We ran r2SCAN+rVV10 on a-Ga19Si12Te69 (remark: a learned potential made the glass) and found that its material density is 5.043 g/cm3, its modulus of elasticity in tension is 21.3 GPa, its average CN is 2.84, its mean bond length is 2.633 Å and its formation energy is -0.109 eV per atom.
When amorphous Si33Se61Te6 is calculated with r2SCAN with HSE06's shift (remark: a learned potential made the glass; this method failed a lab check: Tauc gap, between like materials), the theoretical Tauc bandgap Eg is 2.35 eV.
When a-(Ta2O5)0.509(Nb2O5)0.343(BaO)0.148 is calculated with r²SCAN (remark: a learned potential made the glass), the DC dielectric constant is 20.9.
When amorphous Si90Zr10 oxynitride with 90% N is calculated with r²SCAN (remark: a learned potential made the glass), the DC dielectric constant is 10.1.
We ran r²SCAN on a-(SnO2)0.551(Al2O3)0.124(WO3)0.213(ZnO)0.112 (remark: a learned potential made the glass) and found that its DC dielectric constant is 13.2.
We ran r2SCAN+rVV10 on a-(HfO2)0.589(SiO2)0.3(Al2O3)0.111 (remark: a learned potential made the glass) and found that its material density is 6.368 g/cm3, its modulus of elasticity in tension is 123 GPa, its average cation CN is 5.29, its mean bond length is 1.953 Å and its formation energy is -3.39 eV per atom.
When a-Ge40Te42Se18 is calculated with r²SCAN (remark: a learned potential made the glass), the DC dielectric constant is 22.7.
We ran r2SCAN with HSE06's shift on a-Ge32As11Sb19Te38 (remark: a learned potential made the glass) and found that its refractive index at 1550 nm is 4.875.